Computed values

formula & space group & system & functional & result \\
\hline
SnPb3C2Ge2 & Pmm2 & +1.6% biaxial strain in the (001) plane, other dimensions held & r2SCAN & mean distance to the nearest neighbour 2.447 Å; shortest distance from Sn to its first shell of neighbours 2.298 Å; longest distance from Sn to its first shell of neighbours 2.298 Å \\
MgCdZn3Se5 & No. 160 & lattice fixed to that of MgCdZn3S5 & r2SCAN & mean distance to the nearest neighbour 2.379 Å; mean distance from the Se site to its 4 nearest neighbours 2.403 Å \\
Ca2PF & No. 59 & under biaxial strain of +3% in the (001) plane, other dimensions fixed & HSE06 & mean distance to the nearest neighbour 2.653 Å; shortest distance from F to its first shell of neighbours 2.364 Å; longest distance from F to its first shell of neighbours 2.495 Å \\
Zn2SnSiN4 & No. 82 & under biaxial strain of +2% in the (001) plane, other dimensions fixed & r2SCAN & mean distance to the nearest neighbour 1.889 Å; shortest distance from Si to its first shell of neighbours 1.772 Å; longest distance from Si to its first shell of neighbours 1.772 Å \\
Mn2CoGa & No. 216 & under biaxial strain of +3.6% in the (001) plane, other dimensions fixed & r2SCAN & mean distance to the nearest neighbour 2.614 Å; shortest distance from Ga to its first shell of neighbours 2.614 Å; longest distance from Ga to its first shell of neighbours 2.614 Å \\
Ag2GeMoN4 & No. 82 & lattice fixed to that of Na2GeMoN4 & HSE06 & mean distance to the nearest neighbour 2.001 Å; mean distance from the Ag site to its 4 nearest neighbours 2.466 Å \\
SnCdTe2 & P3m1 & +3% biaxial strain in the (0001) plane, other dimensions held & r2SCAN+rVV10 & mean distance to the nearest neighbour 2.878 Å; shortest distance from Te to its first shell of neighbours 2.754 Å; longest distance from Te to its first shell of neighbours 3.019 Å \\
Ta5Ge & No. 65 & lattice fixed to that of Ta5Sn & r2SCAN & mean distance to the nearest neighbour 2.848 Å; mean distance from the Ge site to its 14 nearest neighbours 3.061 Å \\
LiZrPtIn & No. 216 & under biaxial strain of +2% in the (001) plane, other dimensions fixed & r2SCAN & mean distance to the nearest neighbour 2.856 Å; shortest distance from In to its first shell of neighbours 2.856 Å; longest distance from In to its first shell of neighbours 2.856 Å \\
Hg4STe3 & R3m & on the lattice of Cd4STe3 & r2SCAN & mean distance to the nearest neighbour 2.729 Å; mean distance from the Hg site to its 4 nearest neighbours 2.771 Å \\
CsKS & No. 166 & lattice fixed to that of CsRbS & r2SCAN & mean distance to the nearest neighbour 3.281 Å; mean distance from the K site to its 4 nearest neighbours 3.351 Å \\
Zr8In & I4/mmm & on the lattice of Ti8In & r2SCAN & mean distance to the nearest neighbour 2.892 Å; mean distance from the Zr site to its 12 nearest neighbours 2.929 Å \\
SrCd2Sn2 & No. 139 & lattice fixed to that of SrCd2Ge2 & PBEsol & mean distance to the nearest neighbour 2.840 Å; mean distance from the Sn site to its 5 nearest neighbours 2.724 Å \\
zinc-blende CdS & - & shear strain of +2.25% between the [001] and [110] directions & r2SCAN & mean distance to the nearest neighbour 2.543 Å; shortest distance from Cd to its first shell of neighbours 2.543 Å; longest distance from Cd to its first shell of neighbours 2.549 Å \\
Y2S & No. 186 & lattice fixed to that of Sc2S & r2SCAN & mean distance to the nearest neighbour 2.576 Å; mean distance from the Y site to its 3 nearest neighbours 2.577 Å \\
MgTiAuCu & F-43m & on the lattice of MgTiAuAg & r2SCAN & mean distance to the nearest neighbour 2.813 Å; mean distance from the Cu site to its 8 nearest neighbours 2.813 Å \\
PtNiSi & No. 216 & lattice fixed to that of PtPdSi & r2SCAN & mean distance to the nearest neighbour 2.466 Å; mean distance from the Ni site to its 4 nearest neighbours 2.466 Å \\
Ca2Cd3Se4Te & No. 8 & +2.25% strain along the [100] axis, no transverse cell relaxation & HSE06 & mean distance to the nearest neighbour 2.833 Å; shortest distance from Cd to its first shell of neighbours 2.738 Å; longest distance from Cd to its first shell of neighbours 3.143 Å \\
Ca2HgO3 & No. 166 & - & HSE06 & mean distance to the nearest neighbour 2.177 Å; lattice constant a 3.513 Å; lattice constant c 27.15 Å; mean distance from the Ca site to its 6 nearest neighbours 2.397 Å \\
LaRhGa & No. 12 & lattice fixed to that of LaCuGa & r2SCAN & mean distance to the nearest neighbour 2.707 Å; mean distance from the Rh site to its 10 nearest neighbours 3.014 Å \\
InAl3BP5 & R3m & on the lattice of InAl3BAs5 & r2SCAN & mean distance to the nearest neighbour 2.356 Å; mean distance from the P site to its first shell of neighbours 2.436 Å \\
Sn4Zn2S3Se3 & No. 156 & lattice fixed to that of Hg4Zn2S3Se3 & r2SCAN & mean distance to the nearest neighbour 2.504 Å; mean distance from the Sn site to its 4 nearest neighbours 2.671 Å \\
Mn3Ga2Al & No. 65 & shear strain of +4.5% between the [010] and [001] directions & r2SCAN & mean distance to the nearest neighbour 2.599 Å; shortest distance from Ga to its first shell of neighbours 2.593 Å; longest distance from Ga to its first shell of neighbours 2.740 Å \\
Sr2Nb2O7 & No. 12 & lattice fixed to that of Ca2Nb2O7 & r2SCAN & mean distance to the nearest neighbour 1.924 Å; mean distance from the Sr site to its 6 nearest neighbours 2.384 Å \\
OsPSb & No. 31 & lattice fixed to that of OsAsSb & r2SCAN & mean distance to the nearest neighbour 2.487 Å; mean distance from the P site to its 4 nearest neighbours 2.477 Å \\
Au5Al & No. 123 & lattice fixed to that of Pt5Al & r2SCAN & mean distance to the nearest neighbour 2.694 Å; mean distance from the Au site to its 12 nearest neighbours 2.788 Å \\
MgCdS2 & No. 115 & under biaxial strain of -3.6% in the (001) plane, other dimensions fixed & r2SCAN & mean distance to the nearest neighbour 2.412 Å; shortest distance from Mg to its first shell of neighbours 2.387 Å; longest distance from Mg to its first shell of neighbours 2.387 Å \\
Ag3BiTe4 & I4/mmm & on the lattice of In3BiTe4 & r2SCAN & mean distance to the nearest neighbour 3.153 Å; mean distance from the Ag site to its 6 nearest neighbours 3.163 Å \\
Ge3C & No. 166 & lattice fixed to that of Si3C & PBEsol & mean distance to the nearest neighbour 2.025 Å; mean distance from the Ge site to its first shell of neighbours 2.122 Å \\
La2YGa & No. 123 & lattice fixed to that of La2YSn & r2SCAN & mean distance to the nearest neighbour 3.434 Å; mean distance from the Ga site to its 12 nearest neighbours 3.518 Å \\
Cs2RbRhF6 & No. 148 & shear strain of +1.5% between the [11-20] and [0001] directions & PBEsol & mean distance to the nearest neighbour 2.272 Å; shortest distance from Rb to its first shell of neighbours 2.602 Å; longest distance from Rb to its first shell of neighbours 2.648 Å \\
Nb2Pd & No. 69 & under biaxial strain of +1% in the (100) plane, other dimensions fixed & r2SCAN & mean distance to the nearest neighbour 2.800 Å; shortest distance from Nb to its first shell of neighbours 2.800 Å; longest distance from Nb to its first shell of neighbours 3.156 Å \\